PET-OMAD-S (machine-learned potential) run on RbBeP [P-6m2] finished: bulk modulus K = 42 GPa
MACE-MPA-0 (machine-learned potential) run on Ti₆GaN [R-3] (remark: without LO-TO splitting) finished: ω_max(Γ) = 505 cm⁻¹
BEEF-vdW run on SrPt₂Cd₃ [P6/mmm] finished: frequency of the lowest Γ-point optical mode (negative values denote imaginary frequencies) = 41.24 cm⁻¹
optB88-vdW run on CrMn₂Ni [P4/mmm] (remark: doubtful: it includes the strain energy of another functional's geometry) finished: formation enthalpy = 0.09 eV atom⁻¹
GGA-PBEsol run on RhBiS [P2₁3] finished: arithmetic mean of the Voigt and Reuss shear moduli = 65.16 GPa, Young's modulus E in the Hill approximation = 167.4 GPa, C11 = 240.9 GPa, C12 = 73.72 GPa, C44 = 55.12 GPa
GGA-PBEsol run on Mg₂CdZn₂O₅ [R3m] finished: Θ_D (elastic) = 388.4 K
HSE06+BSE run on MgSeO4 [Pmn21] finished: E_b (lowest direct exciton) = 1.994 eV, spectral position of the lowest-energy bright exciton = 4.178 eV, n(589 nm) with excitonic effects = 1.758
r²SCAN run on La₂OS₂ [P4/nmm] (remark: doubtful: it includes the strain energy of another functional's geometry) finished: formation enthalpy = -2.91 eV atom⁻¹